Calculations on Cu₃In₂AlO₆ [C2/m, #12] with revPBE+D3(BJ) (remark: doubtful) yield a directional harmonic mean hole mass ⟨1/mh*⟩⁻¹ of 1.253 m₀.
With PBEsol, we obtain for a SrHBr(100) slab [P4/nmm, #129] (12.5 Å thick layer) a surface energy σ of 0.5 J/m^2.